Computed values

compound & system & method & remark & E$_{ads}$ (negative for stable adsorption) [eV] \\
\hline
NH$_{3}$ on alpha-cristobalite SiO$_{2}$(101) bearing 4.9 surface OCH$_{3}$ groups per nm² & molecularly adsorbed at 0.61 per nm² & RPA@PBEsol//r2SCAN+rVV10 & not checked against measurements; distant slab atoms move, so it may depend on the cell's size; at best metastable, as a reacted form is lower in r2SCAN+rVV10 & -0.19 \\